DFT results

rock-salt silicon carbide
functional: non-SCC DFTB (tight binding)
E − E(R3m): 893.5 meV per atom